First-principles data

Q: What does HSE06 ΔSCF on r2SCAN+rVV10 geometries give for an Al atom (in CH3Al; bonded to C, and to 3 O of the surface) of the adsorbed product of the step O-H* + O-AlMe2* → (O)2AlMe* + CH4 (earlier: AlMe3 monomer binds at O-H and loses Me as CH4) on α-Al$_{2}$O$_{3}$ (0001) (hydroxylated, bridging OH: 15.3 nm⁻²) (adsorbed at a surface density of 0.73 × 10¹⁴ per cm²) (remark: its lab check passed, but had no case like this; the product may have lower forms)?
A: The ΔBE(Al 2p3/2) vs. the substrate peak is -0.09 eV.

Task: estimate the HSE06 ΔSCF on r2SCAN+rVV10 geometries result for a surface Al atom (bonded to 3 N; 0.9 Å below the adsorbate-free surface's top heavy atom) beside reacted NF3 (split into N (on N) and 3 × F (on Al)) on bare AlN(10-10) (coverage 1.08 per nm²) (remark: its lab check passed, but had no case like this; other products may be lower).
Answer: ΔBE(Al 2p3/2) vs. the substrate peak 0.78 eV

Task: estimate the r2SCAN ΔSCF on r2SCAN+rVV10 geometries result for a surface Al atom (bonded to 6 Ru and 3 Al, and to 2 Si of the adsorbate; level with the adsorbate-free surface's top heavy atom) beside reacted trisilylamine (split into H4NSi3 (on Al and Ru) and 5 × H (on Ru)) on clean RuAl(110) (adsorbed at a surface density of 1.00 × 10¹⁴ per cm²) (remark: its lab check passed, but had no case like this; other products may be lower).
Answer: ΔBE(Al 2p3/2) vs. the substrate peak 0.58 eV, initial-state Al 2p3/2 chemical shift referenced to the substrate signal 0.59 eV and relaxation contribution to the Al 2p3/2 chemical shift with respect to the substrate peak -0.01 eV

Q: What does RPBE ΔSCF on r2SCAN+rVV10 geometries give for a surface Al atom (bonded to 6 Ni and 4 Al, and to O of the adsorbate; 0.1 Å above the adsorbate-free surface's top heavy atom; one of 2 alike) beside intact adsorbed HCOOH on clean NiAl(110) (adsorbed at a surface density of 1.08 × 10¹⁴ per cm²) (remark: its lab check passed, but had no case like this)?
A: The ΔBE(Al 2p3/2) vs. the substrate peak is 0.24 eV.